crystal  space group  case  theory  remark  result
Nb3 Ru1  Fm-3m  H_i  BEEF-vdW  in a cell of 16 atoms  H binding energy (one added atom) -0.26 eV; relaxation volume Ω_rel of an interstitial hydrogen atom 3.2 Å^3
C8 Lu6 Nb3  P-31m  H_i  r2SCAN  -  H binding energy (one added atom) 1.43 eV; relaxation volume Ω_rel of an interstitial hydrogen atom -1.2 Å^3; difference in total cell magnetic moment (with minus without one interstitial H atom) -0.89 Bohr magnetons
Cu1 Mg10 Si1 Y2  P4/nmm  H_i  r2SCAN  -  H binding energy (one added atom) 0.85 eV; relaxation volume Ω_rel of an interstitial hydrogen atom -0.2 Å^3; difference in total cell magnetic moment (with minus without one interstitial H atom) 0.00 Bohr magnetons
Al1 B2 Ni2  Cmmm  H_i  r2SCAN  -  H binding energy (one added atom) -1.09 eV; relaxation volume Ω_rel of an interstitial hydrogen atom 3.0 Å^3; difference in total cell magnetic moment (with minus without one interstitial H atom) 0.00 Bohr magnetons
Al3 In1 N4  Pmn21  H_i  r2SCAN  may include the filling of a band  H binding energy (one added atom) -2.40 eV
C3 Nb2 Ti1  Immm  H_i  r2SCAN  in a cell of 12 atoms  H binding energy (one added atom) -1.41 eV; relaxation volume Ω_rel of an interstitial hydrogen atom 3.2 Å^3
PrPd2Ga2  P4/nmm  interstitial H  r2SCAN  4f moments left out  H binding energy (one added atom) -0.06 eV; relaxation volume Ω_rel of an interstitial hydrogen atom 2.6 Å^3; difference in total cell magnetic moment (with minus without one interstitial H atom) 0.00 Bohr magnetons
Ir2 Mg1 Si1  Fm-3m  H_i  BEEF-vdW  -  H binding energy (one added atom) -1.14 eV; relaxation volume Ω_rel of an interstitial hydrogen atom 6.7 Å^3; difference in total cell magnetic moment (with minus without one interstitial H atom) 0.00 Bohr magnetons